First-principles data

Within r²SCAN+rVV10, the ligand transfer F* + HI → I* + HF, which hands I to a top Hf atom (originally bonded to 6 F) on amorphous HfF4 (1.39 nm² cell) (remark: one site of one small amorphous model) is found to have an iodine-hafnium distance in the transition-state geometry, for the bond that forms of 3.01 Å, a hydrogen-fluorine distance in the transition-state geometry, for the bond that forms of 1.40 Å, a H-I separation at the saddle point (bond broken in the reaction) of 1.74 Å, a F-Hf separation at the saddle point (bond broken in the reaction) of 2.01 Å and a minimum possible magnitude of the TS imaginary frequency of 419 cm-1.